DFT results

Within optB88-vdW//rev-vdW-DF2, CNH* dissociation into CN* and H* on the Si-terminated C49-TiSi2(021) surface (a < c < b) (remark: not checked against measurements) is found to have a surface reaction energy ΔE, each adsorbate in its own cell of -0.05 eV. the gas-phase dissociation InH2(PH3) → InH(PH3) + H was studied in r²SCAN-D4//ωB97X-D3(BJ) (remark: not checked against measurements), where its bond dissociation energy at 0 K equals 1.70 eV. The reaction O-SiH2(NEt2)* + O → O-SiH(NEt2)* + OH (hydrogen abstraction by a radical; following O-H* + SiH2(NEt2)2 → O-SiH2(NEt2)* + HNEt2; the grafted Si is bonded to one O of the surface) on low-cristobalite SiO2(101) with 4.9 single silanol groups per square nanometre (in-plane supercell area 1.63 nm²) was studied in ωB97M-V//r²SCAN+rVV10 (remark: not checked against measurements; the path was followed in a higher electronic state), where its reaction energy from separated reactants to adsorbed products, before desorption equals -6.50 eV and its ΔE_des of the gaseous product equals 6.21 eV. Within ωB97M-V without VV10//ωB97X-D3(BJ), gaseous ClO3 (name: chlorine trioxide) is found to have a dipole moment of 0.98 D. Within rev-vdW-DF2, SiHOC(CH3)(CHC(CH3)(O)) adsorbed on the Ru(0001) surface is found to have a minimum bond length from adsorbed-species oxygen to surface ruthenium of 2.05 Å, a minimum bond length from adsorbed-species carbon to surface ruthenium of 2.21 Å, a minimum bond length from adsorbed-species silicon to surface ruthenium of 2.36 Å, a r_max(C–C), adsorbate-internal bonds of 1.52 Å, a d_max(C-O) within the adsorbate of 1.47 Å and an intramolecular O–Si bond length of the adsorbed species of 1.77 Å. Interstitial Si in diamond cubic Si [Fd-3m] (charge +1, spin 1/2, about C3v symmetry, nucleus: Si with 4 Si at 2.35 to 2.38 Å, 3.06 Å from the atom with the most spin, mean of 3 alike) was studied in PBEsol on HSE06 geometries (remark: this charge is never the stable one; the isotropic part lacks core polarization), where its isotropic hyperfine constant a(²⁹Si) equals -13.0 MHz and its ²⁹Si anisotropic HFCC A_aniso (A∥ = A_iso + 2A_aniso) equals -1.50 MHz. an O vacancy with added N near the interface of amorphous Al2O3 on amorphous InGaZnO4 (1.6 Å into the amorphous InGaZnO4 from interface 2) was studied in r2SCAN (remark: one site in one model; the glass itself may hold the carrier; includes a wider rearrangement of the stack; an unsure charge correction; the same calculation in HSE06 missed its lab check), where its Et − Ev (+4/+3), a-InGaZnO4 equals 0.30 eV, its Et − Ev (+3/0), a-InGaZnO4 equals 0.82 eV and its Et − Ev (+3/-1), a-InGaZnO4 equals 0.82 eV. A Ga atom (bonded to 4 O; 3.01 Å from the defect) at interstitial H (charge -1; as H on metal; nearest metals Zn at 1.7 Å, Zn at 1.8 Å, In at 2.6 Å, In at 2.9 Å and Ga at 3.0 Å) in amorphous In-Ga-Zn-O (In:Ga:Zn = 5:1:6) was studied in r2SCAN (remark: not checked against measurements; a learned potential made the glass; usually not the lowest form at this charge; without the cell's charged background, about 0.2 eV higher per unit of positive charge; with the core hole its sign may differ), where its initial-state Ga 1s core-level binding energy shift relative to the Ga average in the defect-free film equals 0.20 eV and its defect-induced initial-state shift in the Ga 1s binding energy of the same atom equals 0.01 eV. Within RPBE, N interstitial segregant at the (112)[1-10] symmetrical tilt grain boundary in C11b-type MoSi2 (one solute per 0.82 nm² of boundary area) (remark: not checked against measurements) is found to have an E_seg at the most stable site, relative to a bulk MoSi2 interstitial site (negative = bound) of -1.23 eV. Within RPBE + a Boltzmann size-effect model, rock-salt tin monophosphide [Fm-3m] (orientation-averaged, single crystal, diffuse surface scattering (p = 0)) (remark: not checked against measurements; its bulk resistivity comes from a calculation that missed its lab check) is found to have a resistivity of a 5 nm wide square wire at 295 K of 30.4 uOhm cm, a resistivity of a 10 nm wide square wire at 295 K of 20.2 uOhm cm, a resistivity of a 20 nm wide square wire at 295 K of 15.2 uOhm cm and a resistivity of a 50 nm wide square wire at 295 K of 12.4 uOhm cm. Within LAK on r²SCAN geometries, a Ga atom (bonded to 5 O at 1.82 to 2.31 Å) in amorphous In-Ga oxide (In:Ga = 1:1) (defect-free, quenched sample 2) (remark: such values missed their lab check; a learned potential made the glass) is found to have a ⁷¹Ga NMR quadrupolar coupling parameter C_Q of -24.6 MHz. Within r²SCAN+rVV10, a free-standing (011) film of 8 cation layers cut from polar orthorhombic (Pca21) Hf0.5Zr0.5O2 (polar axis c, Hf and Zr in alternate planes, with 3 × (O replaced by NH) on each face per 37 Å² cell) (remark: not checked against measurements; it may have no barrier to the lower form; only metastable) is found to have an eff. coordination no., cation layer 7 from the positive-polarization side of 6.7 and an eff. coordination no., cation layer 8 from the positive-polarization side of 5.3. SiMeCl3 adsorbed on hydroxylated monoclinic HfO2(-111), with 2.3 terminal OH and 2.3 bridging OH per nm² (coverage 0.76 per nm², intact) was studied in r²SCAN+rVV10 (remark: at best metastable, as a reacted form is lower in r2SCAN+rVV10), where its distortion energy of the surface on adsorption equals 1.40 eV, its distortion energy of the adsorbate, E_dist,ads equals 2.90 eV, its interaction energy between the deformed adsorbate and the deformed surface equals -5.64 eV and its change in nonlocal dispersion energy on adsorption equals -0.49 eV. Within PBEsol, tetragonal (P42/nmc) HfO2:Lu with Lu at a cation-site fraction of 18.8% and compensating V_O at an O-site fraction of 4.69% (stress-free, Hf26Lu6O61 SQS supercell, one configuration) (remark: not checked against measurements; the tetragonal cell is distorted, and is tetragonal only on average; nearer to cubic than to tetragonal) is found to have a pseudocubic lattice parameter, shortest axis of 5.094 Å, an intermediate pseudocubic lattice constant of 5.097 Å and a maximum pseudocubic lattice parameter of 5.098 Å. Within HSE06 ΔSCF on r²SCAN geometries, an O atom (neighbours Ga at 1.83 Å (which has 4 O), Ga at 1.92 Å (5 O), Ga at 1.98 Å (5 O)) in amorphous In-Ga-Zn-O (In:Ga:Zn = 1:4:1) (non-defective cell, melt-quench realization 1) (remark: not checked against measurements; a learned potential made the glass) is found to have an O 1s binding energy relative to the average for oxygen in the defect-free film of -0.30 eV. the interface between hcp Re(0001) and fcc Ir(111) (bottom layer first, strain at most 0.7%, close-packed rows parallel) was studied in LAK + Landauer transport (remark: the same calculation in r2SCAN missed its lab check; an idealized interface), where its area-normalized resistance equals 0.926 fΩ m², its average probability that an electron coming from the lower Re is reflected equals 56.5 %, its ⟨R⟩ for electrons impinging from the top Ir lead equals 64.1 % and its ballistic Landauer conductance per unit area equals 0.6512 ×10¹⁵ S/m².